Simulation summary

Y2GaSi2 (Immm)
functional: DFT (r2SCAN)
formation energy from the elements: -0.77 eV per atom

Ag4Zn3 (Cmmm), neutral v_Zn, supercell size: 28 atoms
functional: DFT (r2SCAN)
largest displacement magnitude among host-lattice atoms: 0.173 Å

magnesium cyanamide (P6_3/mmc), Sb_Mg, substituted fraction x = 1/18
functional: DFT-PBEsol
substitutional energy: 6.03 eV

Ag7Cu (100) surface (Cmmm), 15.5 Å slab
functional: DFT (r2SCAN)
γ_surf: 1.08 J m-2